| Formula | Symmetry | Case | Functional | Remark | Result |
|---|---|---|---|---|---|
| Ga atom dissolved interstitially in amorphous TiSi | - | optimized from starting points in the largest free-volume pockets, avg. over sites | PBEsol on r2SCAN geometries | not checked against measurements; a learned potential made the glass | solution energy with respect to elemental bulk Ga 0.53 eV |
| NbSi2 | No. 180 | Na-on-Si substitution, chemical-potential range limited by precipitation of the pure elements or by vacancies forming spontaneously, without other compounds as competing phases | optB86b-vdW on r2SCAN geometries | not checked against measurements | defect formation energy of dissolved Na, Nb-rich chemical potentials, bulk Na reference 2.32 eV; defect formation energy of dissolved Na, Si-rich chemical potentials, bulk Na reference 3.12 eV |
| AlTi2N | No. 194 | Re interstitial | optB86b-vdW on r2SCAN geometries | not checked against measurements | Re defect formation energy (reference: elemental bulk Re) 2.73 eV |
| RuAl | Pm-3m | Hf on Al's site | RPBE on r2SCAN geometries | not checked against measurements | solution energy of Hf relative to bulk Hf and bulk Al -0.24 eV |
| TiSi | Pnma | interstitial Sb | RPBE on r2SCAN geometries | not checked against measurements; it pushes an atom of Si off its site | Sb defect formation energy (reference: elemental bulk Sb) 5.59 eV |
| Ta4N5 | No. 87 | Ge-on-N substitution, lowest-energy inequivalent site | r2SCAN | not checked against measurements | Ge impurity formation energy, referenced to bulk Ge and N2 5.67 eV |
| ZrSi2 | No. 63 | Au-on-Si substitution, lowest-energy inequivalent site | optB86b-vdW on r2SCAN geometries | not checked against measurements | solution energy of Au relative to bulk Au and bulk Si -0.11 eV |
| TaB2 | No. 191 | Zr-on-Ta substitution | RPBE on r2SCAN geometries | not checked against measurements | solution energy of Zr relative to bulk Zr and bulk Ta -1.18 eV |
| MoP | No. 187 | Ni-on-P substitution, chemical-potential range limited by precipitation of the pure elements or by vacancies forming spontaneously, without other compounds as competing phases | RPBE on r2SCAN geometries | not checked against measurements | defect formation energy of dissolved Ni, Mo-rich chemical potentials, bulk Ni reference 1.09 eV; defect formation energy of dissolved Ni, P-rich chemical potentials, bulk Ni reference 2.34 eV |
| Co | P63/mmc | P trapped at a vacancy, ferromagnetic, P next to 12 Co, including the vacancy's formation, P taken from P2 gas | RPBE | not checked against measurements | solution energy without ZPE correction -1.17 eV; E_sol (with ZPE) -1.16 eV |
| Zn atom dissolved interstitially in amorphous SiOCN with 11% H content | - | q = +2, EF = Eg/2 above the VBM, average of the lowest-energy sites of all cells | r2SCAN | not checked against measurements; the glass is a bond-switching model | solution energy with respect to elemental bulk Zn 3.26 eV; dissolution energy with respect to a free Zn atom 1.78 eV |
| TaN | No. 189 | iodine trapped by the tantalum vacancy, most favorable of the nonequivalent Ta sites, I surrounded by 3 N and 1 Ta, counting the cost of creating the vacancy, chemical potentials of I from gaseous I2 and of Ta from its elemental phase | PBEsol on rescaled r2SCAN geometries | not checked against measurements | solution energy without ZPE correction 7.23 eV; E_sol incl. r2SCAN ZPE 7.25 eV |
| AlV2C | No. 194 | Cr interstitial | optB86b-vdW on r2SCAN geometries | not checked against measurements | Cr defect formation energy (reference: elemental bulk Cr) 3.85 eV |
| Al | No. 225 | substitutional Ca impurity | optB86b-vdW on r2SCAN geometries | not checked against measurements | Ca defect formation energy (reference: elemental bulk Ca) 0.18 eV |
| Ni atom dissolved interstitially in amorphous Ta2O5 | - | q = +3, EF = Eg/2 above the VBM, average of the lowest-energy sites of all cells | r2SCAN | not checked against measurements; a learned potential made the glass | solution energy with respect to elemental bulk Ni 0.65 eV; dissolution energy with respect to a free Ni atom -3.94 eV |
| a-GeSe2 | - | one NH3 molecule, site of lowest insertion energy in one supercell, nearest atom of the unperturbed glass 1.65 Å from its center, tightest contact N–Ge 2.00 Å | PBE0-D3(BJ) on r2SCAN+rVV10 geometries | not checked against measurements; a learned potential made the glass; bonds of the glass change | ΔE_sol (free gas → dissolved state, negative if exothermic) -0.72 eV |
| P atom dissolved interstitially in amorphous Mo2C | - | optimized from starting points in the largest free-volume pockets, avg. over sites | RPBE on r2SCAN geometries | not checked against measurements; a learned potential made the glass | solution energy with respect to elemental bulk P -0.17 eV |
| CoSi | No. 198 | boron trapped by the silicon vacancy, B coordination: 7 Co + 6 Si, vacancy E_f included, reference states: α-B (rhombohedral) and pure Si | r2SCAN+rVV10 on rescaled r2SCAN geometries | not checked against measurements | solution energy without ZPE correction 1.68 eV |
| Ni3Si | Pm-3m | Nb on Si's site | r2SCAN | not checked against measurements | solution energy of Nb relative to bulk Nb and bulk Si 1.08 eV |
| a-InGaZnO4 | - | one Ar atom, site of lowest insertion energy in one supercell, nearest atom of the unperturbed glass 2.09 Å from its center, tightest contact Ar–Zn 2.49 Å | PBE0-D3(BJ) on r2SCAN+rVV10 geometries | not checked against measurements; a learned potential made the glass; bonds of the glass change | ΔE_sol (free gas → dissolved state, negative if exothermic) 1.39 eV |
| Zr | P63/mmc | Hf on Zr's site | RPBE on r2SCAN geometries | not checked against measurements | Hf defect formation energy (reference: elemental bulk Hf) 0.00 eV |
| Al2Au | No. 225 | Fe-on-Al substitution | r2SCAN | not checked against measurements | solution energy of Fe relative to bulk Fe and bulk Al 1.59 eV |
| Al2Pt | No. 225 | boron trapped by the aluminum vacancy, 3 Pt and 3 Al around B, counting Al vacancy formation relative to pure Al, B supplied by B2H6 with loss of H2 | RPBE on rescaled r2SCAN geometries | not checked against measurements | solution energy without ZPE correction 2.78 eV; E_sol incl. r2SCAN ZPE 2.41 eV |
| a-SnO2 | - | one He atom, site of lowest insertion energy in one supercell, nearest atom of the unperturbed glass 2.7 Å from its center, tightest contact He–O 2.71 Å | r2SCAN on r2SCAN+rVV10 geometries | not checked against measurements; a learned potential made the glass | ΔE_sol (free gas → dissolved state, negative if exothermic) 0.04 eV |